Within DFT (LDA), B replacing Si (B_Si) (site 1 of 2) in SnSi2Ge3 [P3m1, No. 156] (12.5% B doping) is found to have an a-axis lattice constant of 3.944 Å, a lattice parameter c of 9.839 Å, a mean dopant-site bond length (CN = 4) of 2.144 Å and a relative change in mean atomic volume of -3.830 %.